monoclinic (P21/c) HfO2 with Ba on 3.12% of the cation sites and Nb on 6.25% of the cation sites (stress-free, one quasi-random Hf29Nb2BaO64 cell) was studied in LDA (remark: not checked against measurements), where its smallest of the three pseudocubic lattice parameters equals 5.063 angstrom, its median of the three pseudocubic lattice parameters equals 5.159 angstrom and its longest pseudocubic lattice constant equals 5.212 angstrom. Within r²SCAN, erbium-doped tetragonal HfO2 (space group P42/nmc) with Er on 6.25% of its cation sites and compensating vacancies on 1.56% of its O sites (on a (111) polar-phase template at -2% epitaxial strain, in its own energetically favored orientation, one Hf30Er2O63 quasirandom configuration) (remark: not checked against measurements; the tetragonal cell is distorted, and is tetragonal only on average) is found to have a smallest of the three pseudocubic lattice parameters of 5.082 angstrom, a median of the three pseudocubic lattice parameters of 5.102 angstrom and a longest pseudocubic lattice constant of 5.238 angstrom. tetragonal P42/nmc HfO2 with Ta substituting 3.12% of the cation sites and N substituting 1.56% of the anion sites (fully relaxed Hf31TaO63N supercell, one special quasi-random structure) was studied in GGA-PBEsol (remark: not checked against measurements; the tetragonal cell is distorted, and is tetragonal only on average), where its smallest of the three pseudocubic lattice parameters equals 5.050 angstrom, its median of the three pseudocubic lattice parameters equals 5.085 angstrom and its longest pseudocubic lattice constant equals 5.172 angstrom. ZrO2:La,Ti (P21/c monoclinic), La on 6.25% and Ti on 3.12% of cation sites, compensating vacancies on 1.56% of O sites (fully relaxed Zr29La2TiO63 supercell, one special quasi-random structure) was studied in GGA-PBEsol (remark: not checked against measurements), where its smallest of the three pseudocubic lattice parameters equals 5.175 angstrom, its median of the three pseudocubic lattice parameters equals 5.229 angstrom and its longest pseudocubic lattice constant equals 5.308 angstrom.